PBEsol gives CN3Ta2Ti2 (Pm, monoclinic) a bulk modulus of 297 GPa. PET-OMat-S (machine-learned potential) gives Lu3S8Y (P1, triclinic) a bulk modulus of 72 GPa. PBEsol gives IrNiSi4 (R-3m, rhombohedral) a bulk modulus of 176 GPa. r2SCAN predicts that La2AsSe (P4/mmm) has a bulk modulus of 73 GPa. HSE12s gives CGe2LaMo2 (P4/mmm, tetragonal) a bulk modulus of 176 GPa. MACE-MPA-0 (machine-learned potential) predicts that AuRbS2Zn (Cmme, orthorhombic) has a bulk modulus of 22 GPa. PBEsol predicts that Co3Al2Ge2 (Immm) has a bulk modulus of 166 GPa. PBEsol gives MgHf3N4 (Pm-3m) a bulk modulus of 259 GPa. PBEsol predicts that CdZn3SnO6 (R3m) has a bulk modulus of 138 GPa. PET-OMat-S (machine-learned potential) predicts that AcAg2BS4 (I222, orthorhombic) has a bulk modulus of 68 GPa. SevenNet-l3i5 (machine-learned potential) predicts that Li2S4SiZn (Pmn2_1, orthorhombic) has a bulk modulus of 43 GPa. PBEsol gives Ca2MgS3 (P-3m1, trigonal) a bulk modulus of 66 GPa. PET-OMat-S (machine-learned potential) predicts that CoSiTa (F-43m, cubic) has a bulk modulus of 192 GPa. PBEsol gives Hf2Ru3Sn (P-3m1) a bulk modulus of 217 GPa. HSE06 gives Zr4CO (P2/m) a bulk modulus of 151 GPa. MACE-MPA-0 (machine-learned potential) gives MoSi2Ti3 (Fmm2, orthorhombic) a bulk modulus of 187 GPa. PBEsol gives Al6C6Ca2Mg (P-31m, trigonal) a bulk modulus of 132 GPa. PBEsol gives CdCoNiPb (F-43m, cubic) a bulk modulus of 107 GPa. PBEsol predicts that NiYZn4 (P-6m2, hexagonal) has a bulk modulus of 107 GPa. PET-OMat-S (machine-learned potential) predicts that CdHgBi2As2 (Pm) has a bulk modulus of 32 GPa. LDA predicts that Se2SnSr (R-3m, rhombohedral) has a bulk modulus of 54 GPa. Stillinger-Weber (force field) predicts that Hg3S2Te4Zn3 (P3m1, trigonal) has a bulk modulus of 56 GPa. PET-OMAD-S (machine-learned potential) predicts that Sc3SnC (Pm-3m) has a bulk modulus of 103 GPa. MACE-MPA-0 (machine-learned potential) predicts that CuIrMgSc (F-43m, cubic) has a bulk modulus of 115 GPa. revPBE0 predicts that Al2AsInPSb (C2, monoclinic) has a bulk modulus of 65 GPa. MACE-MPA-0 (machine-learned potential) gives MnTa2W3 (R-3m, rhombohedral) a bulk modulus of 271 GPa. PBEsol gives GeRhTi (P-62m, hexagonal) a bulk modulus of 194 GPa. PBEsol gives Cu3InRh2O6 (C2/m) a bulk modulus of 165 GPa. PET-MAD-S 1.6+D3(BJ) (machine-learned potential) gives Cl5N2P (P1, triclinic) a bulk modulus of 6 GPa. PBEsol gives alpha-cristobalite SiO2 (P41212) a bulk modulus of 14 GPa. In experiments on it, the bulk modulus is 16.4 GPa (α-cristobalite, 298 K, adiabatic, Voigt-Reuss-Hill average). HISS gives Ba2SiGeSe6 (C2) a bulk modulus of 26 GPa. MACE-MPA-0 (machine-learned potential) predicts that AgBr4I2Na2Y (P1, triclinic) has a bulk modulus of 11 GPa.